We ran PBEsol on HSE06 geometries on a Si dangling bond (backed by three Si, a centre of the Pb family) (charge 0; spin moment 1 μB; 1.1 Å into the Si from the interface; nearest its centre are Si at 0.0 Å, Si at 2.3 Å and Si at 2.3 Å) in a stack of SiO2 on Si(111) (model 2) (remark: atoms' shifts narrowly missed their lab check; one small model of the interface) and found that its initial-state Si 2p binding-energy shift caused by the defect (one atom 3.9 Å from the defect's centre) is 0.00 eV and its initial-state O 1s binding-energy shift caused by the defect (one atom 4.1 Å from the defect's centre) is 0.01 eV.